monoclinic ordered In₀.₂₅Ga₀.₇₅As [Pm, No. 6], As_In× center, 32 atoms per supercell, pure elements as reference
functional: r²SCAN
energy of formation: 2.0 eV

HfTiS2Se2 [P2/m], neutral Se vacancy, 24-atom cell, from the pure elements
functional: r²SCAN+D3(BJ)
energy of formation: 2.9 eV

Bi2Sb2STe5 [Cm], neutral Sb-on-Te antisite (site 5 of 5), 30-atom cell, from the pure elements
functional: rev-vdW-DF2
energy of formation: 0.6 eV

tetragonal calcium sulfate (CaSO₄) [I4₁/a, No. 88], Oᵢ× center, 24 atoms per supercell, pure elements as reference
functional: MACE-MPA-0 (machine-learned potential)
energy of formation: 2.1 eV